crystal	case	method	Al Bader charge q (ground state) [e]	Bader charge difference Δq of Al (defective minus pristine crystal) [e]
aluminum nitride (AlN)	complex formed by a sulfur atom occupying a nitrogen lattice site and a zinc atom occupying an aluminum lattice site (S_N–Zn_Al), charge 0, atom: Al with 3 N at 1.86 Å and 1 S at 2.23 Å, 2.2 Å from the defect	r2SCAN meta-GGA	2.40	-0.01